crystal  space group  method  calculated energy gap [eV]
LiCdI₃  P-3m1, trigonal  HSE06  2.24
NaCu₂P  Cmcm, orthorhombic  r2SCAN  0.00
Yb₃Hf₂O₇  Cmc2₁, orthorhombic  HSE06  2.19
TiOSe  Pmmn, orthorhombic  PBE  0.63
BaCdO₂  P3₁21, trigonal  r2SCANh  2.84
PbSnF6  R-3  DD-r2SCANH with spin-orbit coupling  8.35
Cs3W2Cl9  R3m  r2SCAN+U+rVV10  4.04
CaCdB₂O₅  P2₁/c, monoclinic  r2SCANh  4.74